First-principles data

Crystal	System	Method	Result
second transition state in the aqueous cleavage of the Si-H bond of Si(GeH3)F2-H (a cluster model of SiGe) by HF	3 further explicit waters, etchant at 1 mol/L, associative path; at this point: Si-H breaks and H transfer	B3LYP-D4/C-PCM	interatomic distance r(Si-H) for the bond to the departing group 1.754 Å; magnitude of the imaginary frequency ν‡ 661 cm-1
second transition state in the aqueous oxidation of the Si-H bond of Si(SiH3)(PH2)(OH)-H (a cluster model of silicon with phosphorus) by peracetic acid	3 further explicit waters, etchant at 1 mol/L, multistep oxidation; at this point: H-O forms, Si-H breaks, O-O breaks and H transfer	B3LYP-D4/C-PCM	interatomic distance r(Si-H) for the bond to the departing group 1.558 Å; magnitude of the imaginary frequency ν‡ 574 cm-1
gaseous SiH2Cl	name: chlorosilyl radical	ωB97X-D3(BJ)	center–ligand internuclear distance R(Si–H) 1.484 Å; r(Si-Cl) 2.053 Å; smallest angle between Si–Cl and Si–H bonds at the same Si atom 108 °; maximum Cl–Si–H valence angle 109 °; angle H-Si-H 111 °
an intermediate of the gas-phase oxidative addition Ru(CH2CHCHCH2)(CO)2 + SiH2Cl2 → RuH(CH2CHCHCH2)(SiHCl2)(CO)2	singlet, with both the old and the new bonds	ωB97X-D3(BJ)	Si–H distance (bond broken in the reaction) 1.96 Å; Si-H Mayer bond order (bond broken by the reaction) 0.28; distance between the Ru and Si atoms that become bonded in the reaction 2.35 Å; Ru-Si MBO (bond formed on reaction) 0.80; distance between the Ru and H atoms that become bonded in the reaction 1.63 Å; Ru-H MBO (bond formed on reaction) 0.61
gaseous SiHBrI2	name: bromodiiodosilane	ωB97X-D3(BJ)	r(Si-H) 1.469 Å; r(Si-Br) 2.195 Å; center–ligand internuclear distance R(Si–I) 2.399 Å; angle subtended at Si by Br and H 108 °; angle subtended at Si by Br and I 110 °; angle subtended at Si by H and I 109 °
gaseous SiH2(OH2)	-	PBE0-D3(BJ)	interatomic distance between the central silicon atom and the hydrogen atom of the ligand 1.522 Å; interatomic distance between the central silicon atom and the oxygen atom of the ligand 2.063 Å; IAO partial charge of the central Si atom 0.08 e; net Bader charge on the Si center 1.38 e
gaseous SiHCl3	-	PBE0-D3(BJ)	interatomic distance between the central silicon atom and the hydrogen atom of the ligand 1.468 Å; interatomic distance between the central silicon atom and the chlorine atom of the ligand 2.030 Å; IAO partial charge of the central Si atom 1.02 e; net Bader charge on the Si center 2.89 e
the intermediate in the aqueous oxidation of the Si-H bond of SiH(GeH3)2-H (a cluster model of SiGe) by H2O2	3 further explicit waters, etchant at 1 mol/L, multistep oxidation; at this point: adduct	B3LYP-D4/C-PCM	interatomic distance r(Si-H) for the bond to the departing group 1.544 Å; Si-O bond length (entering group) 2.059 Å; angle θ between the newly formed bond and the bond to the leaving group (LG) 175 °
the gas-phase insertion SiHCl3 + SiF2 → SiHF2SiCl3	-	ωB97X-D3(BJ)	Si–H distance in the product (broken bond) 3.23 Å; product Mayer bond order for the broken silicon–hydrogen bond 0.00; Si-Si distance (new bond in the product) 2.32 Å; Si-Si Mayer bond order (new bond in the product) 0.89; product Si-H bond length (bond formed by the reaction) 1.48 Å; MBO of the newly formed Si–H bond in the product 0.94
SiH2(CH3)(N(CH3)2) + AlH(CH3)2 product channel of the gas-phase SiH3N(CH3)2 + Al(CH3)3 reaction	-	ωB97X-D3(BJ)	length of the reacting Si–H bond in the first reactant 1.49 Å; Mayer bond order in reactant 1 of the Si–H bond involved in the reaction 0.95; q(Si) (Hirshfeld, reactant 1) 0.34 e; length of the aluminum–carbon bond that reacts in the second reactant 1.96 Å; Mayer's bond order for the reacting aluminum-carbon bond in the second-listed reactant 1.05; Hirshfeld (stockholder) charge of aluminum in the second reactant 0.59 e
gaseous SiH(NMe2)⁺	doublet, cation of: (dimethylamido)hydridosilicon	ωB97X-D3(BJ)	center–ligand internuclear distance R(Si–H) 1.491 Å; r(Si-N) 1.638 Å; angle subtended at Si by H and N 117 °
gaseous SiH(OMe)⁺	doublet, cation of: hydrido(methoxo)silicon	ωB97X-D3(BJ)	center–ligand internuclear distance R(Si–H) 1.504 Å; r(Si-O) 1.552 Å; angle subtended at Si by H and O 112 °
first transition state in the aqueous cleavage of the Si-H bond of Si(SiH3)2(OH)-H (a cluster model of silicon) by water	3 further explicit waters, in pure water, associative path; at this point: Si-O forms and 2 H transfers	B3LYP-D4/C-PCM	interatomic distance r(Si-H) for the bond to the departing group 1.573 Å; magnitude of the imaginary frequency ν‡ 675 cm-1; silicon–oxygen separation along the forming bond 1.850 Å; angle of the bond being formed to the leaving-group bond 173 °
second transition state in the aqueous cleavage of the Si-H bond of Si(GeH3)2F-H (a cluster model of SiGe) by F⁻	3 further explicit waters, etchant at 1 mol/L, associative path; at this point: Si-H breaks and H transfer	B3LYP-D4/C-PCM	interatomic distance r(Si-H) for the bond to the departing group 2.094 Å; magnitude of the imaginary frequency ν‡ 448 cm-1
first transition state in the aqueous cleavage of the Si-H bond of SiH(SiH3)2-H (a cluster model of silicon) by OH⁻	1 further explicit water, etchant at 1 mol/L, associative path; at this point: Si-O forms	B3LYP-D4/C-PCM	interatomic distance r(Si-H) for the bond to the departing group 1.517 Å; magnitude of the imaginary frequency ν‡ 36 cm-1; silicon–oxygen separation along the forming bond 2.519 Å; angle of the bond being formed to the leaving-group bond 178 °
gaseous SiH2(OH)⁺	singlet, cation of: dihydrido(hydroxo)silicon	ωB97X-D3(BJ)	center–ligand internuclear distance R(Si–H) 1.462 Å; r(Si-O) 1.568 Å; angle H-Si-H 125 °; smallest angle between Si–H and Si–O bonds at the same Si atom 114 °; maximum H–Si–O valence angle 121 °